crystal  system  method  remark  result
a shorted capacitor of tetragonal (P4mm) KNbO3 (001) between Al(001) electrodes  17 cation planes thick, ending in NbO2, fcc Al strained to fit the film, abrupt single-domain model, planes counted from the interface that the polarization points away from  r2SCAN+rVV10  not checked against measurements  layer-projected DOS at the Fermi energy, cation layer 7 0.18 per eV per cation; layer-projected DOS at the Fermi energy, cation layer 8 0.0026 per eV per cation; layer-projected DOS at the Fermi energy, cation layer 9 0.17 per eV per cation; layer-projected DOS at the Fermi energy, cation layer 10 0.0028 per eV per cation; layer-projected DOS at the Fermi energy, cation layer 11 0.21 per eV per cation; layer-projected DOS at the Fermi energy, cation layer 12 0.0035 per eV per cation
zero-bias MIM junction of FE HfO2(001) (Pca2_1) with Pt(111) on both sides  8 cation planes thick, fcc Pt strained to fit the film, abrupt single-domain model, polarization counted from cubic fluorite, planes counted from the interface that the polarization points away from  r2SCAN+rVV10  not checked against measurements; the electrode is strained by up to 6.2%; an electrode reconstructed  layer-projected DOS at the Fermi energy, cation layer 7 0.0041 per eV per cation; layer-projected DOS at the Fermi energy, cation layer 8 0.053 per eV per cation
zero-bias MIM junction of FE Hf0.5Zr0.5O2(001) (Pca2_1) with W(110) on both sides  8 cation planes thick, ordered alloy, bcc W strained to fit the film, abrupt single-domain model, polarization counted from cubic fluorite, with 1 O added for each outermost cation at its top interface, polarized away from the top interface, planes counted from the interface that the polarization points away from  r2SCAN+rVV10  not checked against measurements  layer-projected DOS at the Fermi energy, cation layer 7 0.0084 per eV per cation; layer-projected DOS at the Fermi energy, cation layer 8 0.22 per eV per cation
a shorted capacitor of wurtzite Al0.86Sc0.14N (0001) between Ru(0001) electrodes  8 cation planes thick, ordered alloy with zigzag chains of the rarer cation, hcp Ru strained to fit the film, abrupt single-domain model, planes counted from the interface that the polarization points away from  r2SCAN+rVV10  not checked against measurements  layer-projected DOS at the Fermi energy, cation layer 7 0.0086 per eV per cation; layer-projected DOS at the Fermi energy, cation layer 8 0.042 per eV per cation
a shorted capacitor of wurtzite AlN (0001) between Ti-ended TiN(111) electrodes  10 cation planes thick, rock-salt TiN strained to fit the film, abrupt single-domain model, planes counted from the interface that the polarization points away from  r2SCAN+rVV10  not checked against measurements  layer-projected DOS at the Fermi energy, cation layer 7 2.5e-05 per eV per cation; layer-projected DOS at the Fermi energy, cation layer 8 0.00015 per eV per cation; layer-projected DOS at the Fermi energy, cation layer 9 0.0014 per eV per cation; layer-projected DOS at the Fermi energy, cation layer 10 0.0037 per eV per cation
a shorted capacitor of polar (Pca21) Hf0.5Zr0.5O2 (001) between Mo(110) electrodes  8 cation planes thick, ordered alloy, bcc Mo strained to fit the film, abrupt single-domain model, polarization counted from cubic fluorite, polarized from bottom to top, with one O vacancy between cation planes 5 and 6 from the bottom, on a site that is threefold in the bulk, one per 79 Å², neutral cell, planes counted from the interface that the polarization points away from  r2SCAN+rVV10  not checked against measurements; the defect is spread over several sites  layer-projected DOS at the Fermi energy, cation layer 7 0.013 per eV per cation; layer-projected DOS at the Fermi energy, cation layer 8 0.17 per eV per cation
a shorted capacitor of wurtzite AlN (0001) between Si-ended NiSi2(111) electrodes  8 cation planes thick, fluorite-type NiSi2 strained to fit the film, abrupt single-domain model, planes counted from the interface that the polarization points away from  r2SCAN+rVV10  not checked against measurements; the electrode is strained by up to 5.8%; an electrode reconstructed  layer-projected DOS at the Fermi energy, cation layer 7 0.0026 per eV per cation; layer-projected DOS at the Fermi energy, cation layer 8 0.024 per eV per cation
short-circuited MoSi2(110)/wurtzite AlN(0001)/MoSi2(110) capacitor  8 cation planes thick, tetragonal MoSi2 strained to fit the film, abrupt single-domain model, polarized from bottom to top, with one N moved from the film's outermost layer into the electrode at the top interface, one per 75 Å², neutral cell, planes counted from the interface that the polarization points away from  r2SCAN+rVV10  not checked against measurements; an electrode reconstructed  layer-projected DOS at the Fermi energy, cation layer 7 0.0038 per eV per cation; layer-projected DOS at the Fermi energy, cation layer 8 0.022 per eV per cation